With PBEsol+SOC, we obtain for WP2 (C2/m) a DOS within ~0.4 eV of EF of 0.320 states/eV per atom. With HISS, we obtain for a (110)-oriented NbWMo2 surface (F-43m, #216) (d_slab = 4.5 Å) a DOS within ~0.2 eV of EF of 0.672 states/eV per atom. Calculations on Y incorporated on the La sublattice (Y_La) (12-fold site) in MgLaSn2 (I-42m, #121) (on 1 of 8 sublattice sites) with r2SCAN yield an energy of substitution of 0.24 eV. With r2SCAN+D3(BJ), we obtain for Bi incorporated on the Te sublattice (Bi_Te) in beryllium telluride (R-3m, #166) (on 1 of 26 sublattice sites) an energy of substitution of 2.21 eV. With LDA, we obtain for Mg incorporated on the Ca sublattice (Mg_Ca) in RbCaH2F (P4/mmm, #123) (on 1 of 6 sublattice sites) (remark: doubtful: it includes the strain energy of another functional's geometry) an energy of substitution of 0.92 eV. With HSE06, we obtain for MgLa5Sc2 (I4mm, #107) (remark: doubtful: it relaxed to a cell whose proportions differ from the given one's by over 8%) a DOS within ~0.4 eV of EF of 0.923 states/eV per atom. Calculations on a (001)-oriented Hf5Bi4 surface (I4/m, #87) (d_slab = 5.7 Å) with PBEsol yield a DOS within ~0.2 eV of EF of 1.290 states/eV per atom. With vdW-DF-cx, we obtain for a neutral Ga vacancy (site 1 of 2) in InCu3Ga4O8 (Pmm2) (32-atom cell) (remark: doubtful) a total spin magnetic moment of the cell of 0.246 Bohr magnetons and a highest spin moment of any atom of 0.071 Bohr magnetons. With HSE06, we obtain for LiCa4Sc3 (Cmmm) a vt (polycrystal) of 2.010 km/s and an elastic Debye temperature θD of 211.0 K. With GAM, we obtain for the (100) surface of CsCu2Cl2I (P21/m) (21.2 Å film) a calculated Eg of 2.17 eV. With PBEsol, we obtain for CsKZnSn (Ama2, #40) (remark: without LO-TO splitting) an ω_max(Γ) of 232 cm-1. With PBEsol, we obtain for a neutral vacancy on the Ag sublattice (V_Ag) (site 1 of 2) in Ba4Ag2O (P21/m, #11) (cell size N_atoms = 28) a DOS within ~0.4 eV of EF of 0.722 states/eV per atom. Calculations on Pd3PtCd2 (P4/mmm, #123) with PBEsol yield a bulk modulus B of 167 GPa. With HSE06+D3, we obtain for Hf3ZrS8 (R-3m) a calculated Eg of 1.80 eV. With r2SCAN+D3(BJ)-ATM, we obtain for the (010) surface of Ca2ScOsO6 (P21/c) (11.2 Å film) (remark: not the ground state) a VBM depth below vacuum of 4.84 eV. Calculations on In incorporated on the Co sublattice (In_Co) in Co2AlSi2 (P-3m1, #164) (on 1 of 12 sublattice sites) with r2SCAN yield a DOS within ~0.4 eV of EF of 0.229 states/eV per atom. With r2SCAN+rVV10, we obtain for Ge incorporated on the Ga sublattice (Ge_Ga) in ZnGaNO (Pca21, #29) (on 1 of 8 sublattice sites) (remark: doubtful) an energy of substitution of 1.70 eV. Calculations on LaYFe2CSi2 (Cm, #8) with HISS yield a calculated Eg of 0.00 eV. With r2SCAN, we obtain for a neutral vacancy on the Se sublattice (V_Se) (next to 1 Hg and 3 Zn) in HgZn4Se2Te3 (Cm, #8) (cell size N_atoms = 30) (remark: doubtful: a reported test of magnetic order or of stability may not show what is said of it) an average outward displacement of the defect's nearest neighbors of 0.004 angstrom and a maximum change in position of a host atom of 1.927 angstrom. Calculations on In5Al3As8 (Cm) with r2SCAN0 yield a calculated widest band gap in the vicinity of the Fermi level of 2.046 eV and a calculated HOMO-LUMO energy gap ΔEHL of 2.046 eV. With PBEsol, we obtain for Li incorporated on the Pb sublattice (Li_Pb) (site 3 of 4) in Pb8S6SeTe (P2/m, #10) (on 1 of 16 sublattice sites) an energy of substitution of -0.50 eV. Calculations on Mg9In2Al (P4/mmm, #123) with HSE06 yield a DOS within ~0.4 eV of EF of 0.351 states/eV per atom. With PBEsol, we obtain for a (110)-oriented Mg2ScZn surface (P4mm, #99) (d_slab = 4.4 Å) a specific surface energy of 0.97 J/m2. Calculations on a neutral vacancy on the Au sublattice (V_Au) (site 1 of 3) in Ni3Au3InSn5 (P3m1, #156) (pure-element reservoirs, 36-atom supercell) with r2SCAN yield a defect formation enthalpy ΔHf of 1.22 eV.